Calculated properties

compound; space group; case; theory; result
(C5H9N4)(CH3O3S)·H2O; P-1; -; hybrid DFT (HSE06); calculated min. direct gap 4.57 eV
tetragonal Sc₂InSn₃; I4₁/amd, tetragonal; -; DFT (r2SCAN); ΔE_f -0.49 eV/atom
Zn2SiTe4; I-4; -; hybrid DFT (HSE06); net magnetic moment μ 0.00 μ_B/atom
tetragonal SrTiN₂; P4/nmm, tetragonal; vacancy: N1; r²SCAN, with the LDA for the positron, unrelaxed; positron lifetime with N1 missing 167 ps